With r2SCAN on HSE06 geometries, we obtain for the Al_Zn–O_i complex in monoclinic IGZO [P2/m] (Ga and Zn ordered in rows, charge 0, spin 1/2, about C1 symmetry, nucleus: Zn with 5 O at 2.00 to 2.22 Å, 2.38 Å from the atom with the most spin) (remark: this charge is never the stable one; the isotropic part lacks core polarization) a ⁶⁷Zn isotropic hyperfine interaction A_iso of -8.16 MHz and a b(⁶⁷Zn) (hyperfine convention A∥ = a + 2b) of 1.95 MHz.
Calculations on N_O in wurtzite zinc oxide (charge 0, spin 1/2, about Cs symmetry, nucleus: Zn with 3 O at 1.95 to 1.99 Å and 1 N at 1.98 Å, 1.98 Å from the atom with the most spin, mean of 2 alike) with HSE06 (remark: its structure isn't quite that of the measured centre; the isotropic part lacks core polarization) yield a ⁶⁷Zn isotropic hyperfine interaction A_iso of -4.17 MHz and a b(⁶⁷Zn) (hyperfine convention A∥ = a + 2b) of 5.32 MHz.